Simulation summary

Formula  Space group  System  Theory  Electron work function [eV]
FeCo4Ni2  R3m  (11-20) facet, d_slab = 4.9 Å  r2SCAN meta-GGA  4.40
Pd4AgO8  C2/m  (110) surface, 10.4 Å film  r2SCAN meta-GGA  6.58